Simulation summary

formula & symmetry & case & theory & remark & result \\
\hline
GdRu2Si2 & I4/mmm & Ga substitutional on Si (Ga_{Si}), Ga doping level: 10% & TASK & - & DOS within ~0.4 eV of EF 0.437 states/eV per atom; electron spin polarization in an energy window around EF -3.39 %; total magnetization of the cell 36.94 Bohr magnetons; highest spin moment of any atom 6.847 Bohr magnetons \\
Ba4GeP & Fddd & neutral Ge vacancy, 24-atom cell & DFT (PBEsol) & - & DOS within ~0.4 eV of EF 0.802 states/eV per atom \\
Hf3TiSe6Te2 & P2/m & S substitutional on Te (S_{Te}), 1 out of 4 & rVV10 & doubtful: the cells may differ in a second way, such as a distortion that only some of them made, so their differences needn't come from the stated change & DOS within ~0.4 eV of EF 0.278 states/eV per atom \\
Zr6RuBi2 & P31m & Na substitutional on Zr (Na_{Zr}) (14-fold site), 1 out of 18 & r2SCAN meta-GGA & - & DOS within ~0.4 eV of EF 0.767 states/eV per atom \\
Pd3NiSi4 & Pm & - & r2SCAN meta-GGA & - & DOS within ~0.4 eV of EF 0.279 states/eV per atom \\
Ti7As2S2 & Imm2 & neutral S vacancy defect (Vac_{S}), 33-atom simulation cell & HSE12s & - & DOS within ~0.4 eV of EF 0.533 states/eV per atom \\
Pd6CuGa & P4/mmm & neutral N interstitial, 32-atom cell & r2SCAN+D3(BJ)-ATM & doubtful: the cells may differ in a second way, such as a distortion that only some of them made, so their differences needn't come from the stated change & DOS within ~0.4 eV of EF 0.791 states/eV per atom \\
MnAsS4 & - & Sn substitutional on As (Sn_{As}) in a sheet, 1 out of 6 & DFT (PBEsol) & - & DOS within ~0.4 eV of EF 0.255 states/eV per atom; electron spin polarization in an energy window around EF -54.70 %; total magnetization of the cell 13.02 Bohr magnetons; highest spin moment of any atom 2.361 Bohr magnetons \\
Ru3Rh2Co5 & P3m1 & Ga substitutional on Co (Ga_{Co}) (site 5 of 5), Ga doping level: 6.67% & r2SCAN meta-GGA & - & DOS within ~0.4 eV of EF 1.059 states/eV per atom; electron spin polarization in an energy window around EF -13.02 %; total magnetization of the cell 24.96 Bohr magnetons; highest spin moment of any atom 1.997 Bohr magnetons \\
HfZr2TiSe8 & P3m1 & In substitutional on Zr (In_{Zr}) (site 1 of 2), 1 out of 8 & rVV10 & - & DOS within ~0.4 eV of EF 0.260 states/eV per atom \\
AgAl7 & R-3m & Ga substituting for Al (site 1 of 4), 1 in 28 & r2SCAN meta-GGA & - & DOS within ~0.4 eV of EF 0.334 states/eV per atom \\
Al4Nb3C6 & R-3m & neutral Al-on-Nb antisite defect (Al_{Nb}) (site 1 of 2), 52-atom simulation cell & HSE06 hybrid DFT & - & DOS within ~0.4 eV of EF 0.160 states/eV per atom \\
LaScRhSi2 & I-4m2 & neutral Rh vacancy, 25-atom cell & DFT (PBEsol) & - & DOS within ~0.4 eV of EF 0.448 states/eV per atom \\
ZrRuAl & P31m & - & r2SCAN+SOC & - & DOS within ~0.4 eV of EF 0.649 states/eV per atom \\
SrPd6Si4 & P-6m2 & neutral O interstitial, 33-atom cell & HSEsol & - & DOS within ~0.4 eV of EF 0.285 states/eV per atom \\
Y8SiAs4S3 & R-3m & neutral As vacancy (site 2 of 2), 32-atom cell & DFT (PBEsol) & - & DOS within ~0.4 eV of EF 0.317 states/eV per atom \\
CuNiIrS4 & Imma & - & HSE06 hybrid DFT & doubtful: the average over energy may be far from the value at the Fermi level itself, and can even change the other way & DOS within ~0.4 eV of EF 0.213 states/eV per atom \\
Zr2PdAu3 & P4mm & Li substitutional on Pd (Li_{Pd}), 1 out of 4 & r2SCAN-L & - & DOS within ~0.4 eV of EF 0.477 states/eV per atom \\
LaRh6Ge3As & P-6m2 & Pb substituting for Ge, 1 in 9 & rVV10 & - & DOS within ~0.4 eV of EF 0.417 states/eV per atom \\
TiTa3NbC5 & Cm & neutral Ta vacancy defect (Vac_{Ta}) (site 3 of 3), 30-atom simulation cell & HSE06 hybrid DFT & - & DOS within ~0.4 eV of EF 0.209 states/eV per atom \\
CsCl-type LiPb & - & neutral Pb-on-Li antisite defect (Pb_{Li}), 32-atom simulation cell & r2SCAN meta-GGA & - & DOS within ~0.4 eV of EF 0.322 states/eV per atom \\
Co2In3 & P-3m1 & Ni substituting for Co, 1 in 12 & DFT (PBEsol) & - & DOS within ~0.4 eV of EF 0.956 states/eV per atom; electron spin polarization in an energy window around EF -17.61 %; highest spin moment of any atom 0.414 Bohr magnetons \\
In5BN3P3 & P3m1 & Mg substituting for In (site 4 of 5), 20% Mg & SCAN & - & DOS within ~0.4 eV of EF 0.276 states/eV per atom \\
4Hb-tantalum diselenide & P63/mmc & P substitutional on Se (P_{Se}) (site 1 of 2), 1 out of 24 & rVV10 & - & DOS within ~0.4 eV of EF 0.571 states/eV per atom \\